Within PBE, ordered TiNb<sub>0.5</sub>Ta<sub>0.5</sub>Si<sub>2</sub> (Pmmm) (+0.8% biaxial strain in the (010) plane) is found to have an E<sub>strain</sub> of 2.006 meV/atom and an average in-plane stress (tensile positive) of 2.741 GPa.
Within HSE06, ordered Hf<sub>0.5</sub>Ti<sub>0.5</sub>O<sub>2</sub> (I4<sub>1</sub>/a) is found to have a calculated minimum direct band gap of 5.100 eV.
NdFeAgSi<sub>3</sub> (P-6m2) was studied in r²SCAN, where its calculated band-gap energy equals 0.0 eV.
Within PBEsol, MoN (molybdenum mononitride) (P6<sub>3</sub>mc) is found to have a theoretical density of 7.901 g cm⁻³, a mean nearest-neighbour (NN) spacing of 1.970 Å, a unit-cell parameter a of 2.935 Å, a cell length c of 6.196 Å and a mean Mo-site bond distance (CN = 4) of 2.019 Å. Measurements on MoN (hexagonal) find a density of 9.18 g/cm³ (theoretical (full) density).
Within PBEsol, Ta<sub>2</sub>NbSi<sub>6</sub> (C222) (+1.2% uniaxial strain along [010]) is found to have a unit-cell parameter a of 4.758 Å, a lattice parameter b of 8.363 Å, a cell length c of 6.554 Å, a theoretical density of 7.938 g cm⁻³, a mean nearest-neighbour (NN) spacing of 2.569 Å and a smallest first-neighbour distance of tantalum of 2.605 Å.
Within PBEsol, InGa<sub>2</sub>NAs<sub>2</sub> (P3m1) is found to have a cell volume per atom of 21 Å^3/atom.
ordered RbCaAs<sub>0.5</sub>Sb<sub>0.5</sub> (P4mm) (+0.5% biaxial strain in the (001) plane) was studied in PBEsol, where its lowest zone-centre optic mode frequency (negative when imaginary) equals 40.59 1/cm.
Within PBE, MgZn3O4 (I-42m) is found to have a unit-cell parameter a of 4.622 Å, a cell length c of 9.236 Å, a theoretical density of 4.789 g cm⁻³ and a mean nearest-neighbour (NN) spacing of 1.992 Å.
HgZn<sub>2</sub>Sn<sub>3</sub>P<sub>6</sub> (P-4m2) was studied in PBE, where its unit-cell parameter a equals 4.085 Å, its cell length c equals 17.41 Å, its theoretical density equals 4.989 g cm⁻³, its mean nearest-neighbour (NN) spacing equals 2.481 Å, its smallest first-neighbour distance of zinc equals 2.405 Å and its d<sub>max</sub> from Zn to its first coordination shell equals 2.406 Å.
KSrCO<sub>3</sub>F (P-6m2) was studied in PBEsol (remark: doubtful), where its hole effective mass (harmonic mean over directions) equals 1.797 m0.
LiAuTa<sub>2</sub>O<sub>6</sub> (R3) (on the lattice of LiAgTa2O6) was studied in PBEsol, where its mean nearest-neighbour (NN) spacing equals 1.994 Å and its mean Au-site bond distance (CN = 3) equals 2.263 Å.
Within HSE06@PBE, TaNbO<sub>5</sub> (Pmm2) (+3.38% shear strain between [100] and [001]) is found to have a calculated minimum direct band gap of 4.584 eV.